C₁₈H₁₂Br₄ (#2) by vdW-DF3-opt2 → calculated band gap 1.49 eV
Al3S2 (R-3m) by MS2 → ΔH_f -0.42 eV/atom
Hg₃Mg₂Te₅ (#166) by SG4 (remark: doubtful: the k-mesh, or the interpolation on it, may be too coarse) → DOS near E_F (about ±0.2 eV) 0.463 states/eV per atom
BaCF (#12), +4.5% shear strain between [100] and [010] by GGA-PBEsol → average electron effective mass 0.89 m_0
Ti₃Co₄Pt (#166) by GGA-PBEsol → lowest optical phonon frequency at Γ (imaginary shown as negative) 109.3 1/cm
C₄H₈N₁₀O₈ (#2), at 3 GPa by SOGGA (remark: doubtful) → average electron effective mass 4.24 m_0
Cs₂KCoC₆N₆ (#225) by DFT-LDA (remark: doubtful: it includes the strain energy of another functional's geometry) → ΔH_f -0.14 eV/atom
NiTa₂Se₆ (#12), at 1.5 GPa by r²SCAN+rVV10 → volume per atom 21.0 Å³/atom
Hf₂Zr₂RuRh₃ (#6), Amm2 order with 40% unlike pairs by r²SCAN+SOC → DOS near E_F (about ±0.4 eV) 0.428 states/eV per atom
Ga₂AlBP₃Sb (#156), +0.75% biaxial strain in the (0001) plane by r²SCAN → DOS near E_F (about ±0.2 eV) 0.121 states/eV per atom, strain energy 1.001 meV/atom, average in-plane stress (σ_xx + σ_yy)/2 (tensile > 0) 1.177 GPa
Nb₃Mn₅Co₃Ga (#156) by optB86b-vdW (remark: doubtful: it includes the strain energy of another functional's geometry) → ΔH_f -0.21 eV/atom
SrCa2NP (P4/mmm) by GGA-PBEsol → volume per atom 21.9 Å³/atom
TaCrIr₆ (#123) by GGA-PBEsol (remark: without LO-TO splitting) → ω_max(Γ) 220 1/cm
MnCo₂Sn (#225), +1.5% biaxial strain in the (111) plane, other dimensions held by PBEsol+DMFT → max. long-lived d moment (PM state) 3.570 μ_B, max. instantaneous d moment 3.716 μ_B
Zr2Sn2FeCo (P4212) by PET-OMat-S (machine-learned potential) (remark: without LO-TO splitting) → ω_max(Γ) 235 1/cm
HgMn3Se3Te (P3m1) by TASK (remark: not the ground state) → magnetization M 1.88 μB per atom